DFT results

Q: What does r²SCAN give for Pt2AgZn2 (P4/mbm, tetragonal)?
A: The ωp is 6.38 eV, the rms Fermi velocity ⟨v_F²⟩^(1/2) is 9.90 ×10⁵ m/s, the bulk resistivity × electron mean free path is 12.4 ×10⁻¹⁶ Ω m², the minimum plasma energy ħω_p is 5.88 eV, the largest principal plasma frequency is 7.27 eV and the best-axis ρλ is 9.19 ×10⁻¹⁶ Ω m².

Q: What does r²SCAN give for Li2Mg2NiPtSn2 (P-4m2, tetragonal)?
A: The theoretical VBM–CBM gap is 0.00 eV.

Task: estimate the r2SCAN+rVV10 result for Na2B2O4(OH)4·6H2O (P-1, triclinic).
Answer: rate of change of the band gap with pressure 61.1 meV/GPa, theoretical volume deformation potential of the band gap aV -1.94 eV, theoretical slope of the minimum direct gap vs. ln(V/V0) -1.99 eV and hydrostatic bulk modulus 31.7 GPa

Q: What does r²SCAN give for Sc2AuAs (Cmcm, orthorhombic)?
A: The unscreened Drude plasma energy is 3.13 eV, the minimum unscreened plasma energy over polarizations is 1.21 eV, the energy of the lowest-lying plasmon is 14.46 eV, the αs (opaque sample) is 52 %, the visible transmittance T_vis at a film thickness of 10 nm is 28 % and the hyperbolic spectral bandwidth Δ(ħω) is 0.16 eV.

Task: estimate the HSE result for RbLaBe2F8 (R-3, rhombohedral).
Answer: theoretical Eg (direct) 8.90 eV and theoretical band gap with SOC 8.78 eV

Task: estimate the r²SCAN result for Dion–Jacobson RbLaNb2O7 (Imma, orthorhombic).
Answer: hole effective mass along a 3.1 m₀, c-axis hole mass mh,c 5.5 m₀ and hole effective mass along the b axis 45 m₀

Task: estimate the r²SCAN result for Sr2YbReO6 (Fm-3m, cubic).
Answer: unscreened Drude plasma energy 1.60 eV, energy of the lowest-lying plasmon 1.34 eV, width of the transparent region above the plasmon frequency 0.00 eV, αs (opaque sample) 78 %, visible transmittance T_vis at a film thickness of 10 nm 89 % and average interband ε₂ between 800 and 2500 nm 4.3

Task: estimate the r²SCAN result for orthorhombic KSCN.
Answer: avg. Bader vol. (K) 21.0 Å³, avg. Bader vol. (C) 11.1 Å³, avg. Bader vol. (N) 21.4 Å³ and avg. Bader vol. (S) 30.3 Å³